Calculations on cubic TiNiZnIn (F4̄3m) with r2SCAN yield a 5s-projected electron count per In site in the occupied bands of 1.3, a normalized first moment of the occupied In 5s projected density of states about E_F of -7.36 eV, a 5p-projected electron count per In site in the occupied bands of 3.1 and a normalized first moment of the occupied In 5p projected density of states about E_F of -3.88 eV.
Calculations on K2BaAcF8 (I-4m2) with r2SCAN yield a 3p-projected electron count per K site in the occupied bands of 6.0, a normalized first moment of the occupied K 3p projected density of states about E_F of -8.84 eV, a 5p-projected electron count per Ba site in the occupied bands of 5.9, a normalized first moment of the occupied Ba 5p projected density of states about E_F of -8.00 eV, a 6d-projected electron count per Ac site in the occupied bands of 0.8 and a normalized first moment of the occupied Ac 6d projected density of states about E_F of -1.42 eV.
With r2SCAN+rVV10, we obtain for monoclinic C₁₃H₁₀Br₂N₂O (C2/c) a 2p-projected electron count per N site in the occupied bands of 3.8, an occupied N 2p band center relative to the valence band maximum of -5.91 eV, a 4p-projected electron count per Br site in the occupied bands of 5.0 and an occupied Br 4p band center relative to the valence band maximum of -2.44 eV.
Calculations on triclinic PbRuF₆ (P1̄) with r2SCAN yield a 2p-projected electron count per F site in the occupied bands of 5.5 and an occupied F 2p band center relative to the valence band maximum of -4.96 eV.